When the neutral point defect Sn_Sb (site 2 of 2) in Sc8SnSb5 (space group No. 82) (28 atoms/cell) is calculated with DFT-PBEsol, the near-Fermi-level density of states (DOS, window half-width ≈ 0.4 eV) is 0.897 states/eV per atom.
When ThOsSi3 (space group No. 107) is calculated with r2SCAN-L, the near-Fermi-level density of states (DOS, window half-width ≈ 0.4 eV) is 0.356 states/eV per atom.
When UPt4B (space group P6/mmm) is calculated with DFT-r2SCAN, the near-Fermi-level density of states (DOS, window half-width ≈ 0.4 eV) is 0.911 states/eV per atom, the spin polarization near the Fermi level is 66.48 % and the largest local spin magnetic moment μ_spin is 2.469 Bohr magnetons.
We ran r2SCAN+rVV10 on the neutral point defect V_Ni (6-fold site) in La2Ni3Ga2 (space group No. 11) (28 atoms/cell) and found that its near-Fermi-level density of states (DOS, window half-width ≈ 0.4 eV) is 0.621 states/eV per atom.
When Ba4Se2IBr (space group No. 10) is calculated with HISS, the near-Fermi-level density of states (DOS, window half-width ≈ 0.4 eV) is 0.410 states/eV per atom.
When the point defect Mo_V in Ca2VIr3 (space group No. 194) (1 out of 6) is calculated with DFT (LDA), the near-Fermi-level density of states (DOS, window half-width ≈ 0.4 eV) is 0.718 states/eV per atom.
We ran DFT-HSE06 on a neutral Al interstitial in Sc6Al2CO (space group Fm-3m) (30-atom cell) and found that its near-Fermi-level density of states (DOS, window half-width ≈ 0.4 eV) is 0.402 states/eV per atom.
When the point defect Bi_Fe (13-fold site) in Fe5Al8 (space group No. 217) (1 out of 10) is calculated with SCAN, the near-Fermi-level density of states (DOS, window half-width ≈ 0.4 eV) is 0.433 states/eV per atom, the spin polarization near the Fermi level is -21.02 %, the net magnetic moment of the simulation cell (spin only) is 16.4 Bohr magnetons and the largest local spin magnetic moment μ_spin is 2.366 Bohr magnetons.
When HfRh6Ge3P (space group No. 187) is calculated with r2SCAN-L, the near-Fermi-level density of states (DOS, window half-width ≈ 0.4 eV) is 0.473 states/eV per atom.
When TaFe4Zn (space group No. 216) is calculated with DFT-r2SCAN, the near-Fermi-level density of states (DOS, window half-width ≈ 0.4 eV) is 0.634 states/eV per atom, the spin polarization near the Fermi level is -8.58 % and the largest local spin magnetic moment μ_spin is 2.216 Bohr magnetons.
When the neutral point defect V_C (next to 3 Hf and 3 Sc) in Sc3HfSn2C2 (space group No. 156) (32 atoms/cell) is calculated with optB88-vdW, the near-Fermi-level density of states (DOS, window half-width ≈ 0.4 eV) is 0.413 states/eV per atom.
When the point defect Ag_Cu in MgScCu2Ga2 (space group No. 164) (1 out of 12) is calculated with r2SCAN+rVV10+SOC, the near-Fermi-level density of states (DOS, window half-width ≈ 0.4 eV) is 0.399 states/eV per atom.
When a neutral Pt vacancy in YScRhPt (space group P4mm) (32-atom cell) is calculated with DFT-r2SCAN, the near-Fermi-level density of states (DOS, window half-width ≈ 0.4 eV) is 0.503 states/eV per atom.
We ran BEEF-vdW on RhPt3Pd3 (space group R-3) and found that its near-Fermi-level density of states (DOS, window half-width ≈ 0.4 eV) is 1.636 states/eV per atom.
When CaGaAl2 (space group Pnma) is calculated with DFT-r2SCAN, the near-Fermi-level density of states (DOS, window half-width ≈ 0.4 eV) is 0.300 states/eV per atom.
We ran DFT-HSE06 on the neutral point defect Te_i in Sc4GaTe2Se (space group No. 10) (32 atoms/cell) (remark: doubtful: a label or description may not fit the structure that was computed) and found that its near-Fermi-level density of states (DOS, window half-width ≈ 0.4 eV) is 0.353 states/eV per atom.
When the point defect W_Sc (8-fold site) in Sc3CoCu2 (space group No. 65) (dopant: W, 8.33%) is calculated with DFT-r2SCAN, the near-Fermi-level density of states (DOS, window half-width ≈ 0.4 eV) is 0.635 states/eV per atom, the spin polarization near the Fermi level is 5.46 %, the net magnetic moment of the simulation cell (spin only) is 2.054 Bohr magnetons and the largest local spin magnetic moment μ_spin is 1.166 Bohr magnetons.
When the neutral point defect V_S in Sc3Sb2S (space group No. 164) (24 atoms/cell) is calculated with DFT-PBEsol, the near-Fermi-level density of states (DOS, window half-width ≈ 0.4 eV) is 0.426 states/eV per atom.
When the neutral point defect V_Al (5-fold site) in Sr2Ag4ZnAl3 (space group No. 115) (40 atoms/cell) is calculated with DFT (LDA), the near-Fermi-level density of states (DOS, window half-width ≈ 0.4 eV) is 0.527 states/eV per atom.
We ran DFT-HSE06 on the point defect Pb_Ag in Mg5RhAg (space group No. 123) (1 out of 4) and found that its near-Fermi-level density of states (DOS, window half-width ≈ 0.4 eV) is 0.335 states/eV per atom.
When the neutral point defect V_Al (next to 10 Al and 2 Cr) in CrAl7 (space group No. 225) (32 atoms/cell) is calculated with DFT-r2SCAN, the near-Fermi-level density of states (DOS, window half-width ≈ 0.4 eV) is 0.391 states/eV per atom, the spin polarization near the Fermi level is 13.08 % and the largest local spin magnetic moment μ_spin is 3.377 Bohr magnetons.
We ran DFT-r2SCAN on the neutral point defect V_Al (site 1 of 2) in Ti5CuAl4 (space group No. 123) (40 atoms/cell) and found that its near-Fermi-level density of states (DOS, window half-width ≈ 0.4 eV) is 0.857 states/eV per atom.
We ran DFT-PBEsol on the point defect In_Tl in PdAgTl2Cl6 (space group No. 87) (1 out of 6) and found that its near-Fermi-level density of states (DOS, window half-width ≈ 0.4 eV) is 0.221 states/eV per atom.
When HfPdGe (space group Cmc21) is calculated with N12, the near-Fermi-level density of states (DOS, window half-width ≈ 0.4 eV) is 0.266 states/eV per atom.
When La2BiTe (space group No. 141) is calculated with rMS-RPBEl, the near-Fermi-level density of states (DOS, window half-width ≈ 0.4 eV) is 0.495 states/eV per atom.
We ran WC on Ti2V3Si4 (space group P21/c) and found that its near-Fermi-level density of states (DOS, window half-width ≈ 0.4 eV) is 0.546 states/eV per atom.
When a neutral Ti-on-Hf antisite (site 2 of 2) in Hf2TiVO8 (space group Pmmm) (36-atom cell) is calculated with DFT-PBEsol, the near-Fermi-level density of states (DOS, window half-width ≈ 0.4 eV) is 0.231 states/eV per atom, the spin polarization near the Fermi level is 95.28 %, the net magnetic moment of the simulation cell (spin only) is 3 Bohr magnetons and the largest local spin magnetic moment μ_spin is 0.925 Bohr magnetons.
When the neutral point defect V_Pt in CmPt2 (space group No. 227) (24 atoms/cell) is calculated with DFT (LDA), the near-Fermi-level density of states (DOS, window half-width ≈ 0.4 eV) is 0.696 states/eV per atom, the spin polarization near the Fermi level is -26.93 %, the net magnetic moment of the simulation cell (spin only) is 55.3 Bohr magnetons and the largest local spin magnetic moment μ_spin is 6.641 Bohr magnetons.
When ZrNiAl (space group No. 189) is calculated with DFT-r2SCAN, the near-Fermi-level density of states (DOS, window half-width ≈ 0.4 eV) is 0.509 states/eV per atom.
When SnSTe (space group No. 26) is calculated with r2SCAN+D3(BJ), the near-Fermi-level density of states (DOS, window half-width ≈ 0.4 eV) is 0.171 states/eV per atom.
When the point defect Bi_Sn in Ba2Zn2GeSn (space group No. 187) (1 out of 4) is calculated with HSE12s, the near-Fermi-level density of states (DOS, window half-width ≈ 0.4 eV) is 0.343 states/eV per atom.
We ran DFT-HSE06 on the neutral point defect Zr_Sb (9-fold site) in Zr2GaSb3 (space group No. 115) (24 atoms/cell) and found that its near-Fermi-level density of states (DOS, window half-width ≈ 0.4 eV) is 0.390 states/eV per atom.